Simulation summary

Calculations on ordered ZrSI0.5Br0.5 [Pmm2] with r2SCAN+rVV10 yield a ΔEf of -1.65 eV atom⁻¹.
With r2SCAN, we obtain for AuCu3Pd2 [Cmmm] a ΔEf of -0.13 eV atom⁻¹.
With r2SCAN, we obtain for IrLaSn [Pnma] a ΔEf of -0.87 eV atom⁻¹.
With r2SCAN+rVV10, we obtain for AmCl4Cs2 [I4/mmm] a ΔEf of -2.41 eV atom⁻¹.
Calculations on MoO10Pu4 [R-3m] with r2SCAN yield a ΔEf of -3.22 eV atom⁻¹.
Calculations on I8In3MgNa3 [R-3m] with r2SCAN+rVV10 yield a ΔEf of -0.99 eV atom⁻¹.
Calculations on AsZr3 [P4_2/n] with r2SCAN yield a ΔEf of -0.83 eV atom⁻¹.
Calculations on O6PtSbSr [P312] with r2SCAN yield a ΔEf of -1.59 eV atom⁻¹.
With r2SCAN, we obtain for InMg3Rh4 [R-3m] a ΔEf of -0.54 eV atom⁻¹.
Calculations on 3R-CNb2S2 with r2SCAN+rVV10 yield a ΔEf of -1.05 eV atom⁻¹.
Calculations on CsNaO4Zn3 [Cm] with r2SCAN yield a ΔEf of -1.54 eV atom⁻¹.
Calculations on Mn3N2 [R-3c] with r2SCAN yield a ΔEf of -0.47 eV atom⁻¹. Measurements on Mn3N2 (tetragonal, I4/mmm) find a formation enthalpy of -0.4233 eV/atom.
With r2SCAN, we obtain for Y5Si3N9 [Cmce] a ΔEf of -1.63 eV atom⁻¹.
With r2SCAN+rVV10, we obtain for CuFr2S4V [Fddd] a ΔEf of -1.21 eV atom⁻¹.
Calculations on Y2Pt4ZnSi3 [P-4m2] with r2SCAN yield a ΔEf of -1.12 eV atom⁻¹.
Calculations on (NH4)2CdNi(SCN)6 [P21/c] with r2SCAN+rVV10 yield a ΔEf of -0.07 eV atom⁻¹.
Calculations on Fe2CoAuN [P4/mmm] with r2SCAN yield a ΔEf of -0.06 eV atom⁻¹.
With r2SCAN, we obtain for YCo2RuGa4 [R-3m] a ΔEf of -0.34 eV atom⁻¹.
Calculations on BiOSeTl [P4/nmm] with r2SCAN+rVV10 yield a ΔEf of -0.83 eV atom⁻¹.
With r2SCAN, we obtain for Cl4IrSc4 [C2/c] a ΔEf of -1.77 eV atom⁻¹.
With r2SCAN, we obtain for Co8Pt [I4/mmm] a ΔEf of -0.02 eV atom⁻¹.
With r2SCAN, we obtain for ZrPt9Al2 [P4/mmm] a ΔEf of -0.86 eV atom⁻¹.
Calculations on Cl8Li5Mn [Cmmm] with r2SCAN+U yield a ΔEf of -1.83 eV atom⁻¹.
Calculations on CoMn3V4 [Pmmm] with r2SCAN yield a ΔEf of -0.17 eV atom⁻¹.
Calculations on FeGe2Rh4 [R-3m] with r2SCAN yield a ΔEf of -0.46 eV atom⁻¹.
Calculations on La11Mg9Ni4 [Cmmm] with r2SCAN yield a ΔEf of -0.18 eV atom⁻¹.
Calculations on Br6HgOs [C2/c] with r2SCAN+rVV10 yield a ΔEf of -0.31 eV atom⁻¹.
With r2SCAN, we obtain for O4PuRb [P2_1/c] a ΔEf of -2.41 eV atom⁻¹.
Calculations on Ba2Fe4O11Sr2 [Cmmm] with r2SCAN+U yield a ΔEf of -2.30 eV atom⁻¹.
Calculations on LiZnPO4 [R3] with r2SCAN yield a ΔEf of -2.33 eV atom⁻¹.
Calculations on Ca7Cu3 [P6_3mc] with r2SCAN yield a ΔEf of -0.03 eV atom⁻¹.
Calculations on MnV3 [Pm-3n] with r2SCAN yield a ΔEf of -0.06 eV atom⁻¹.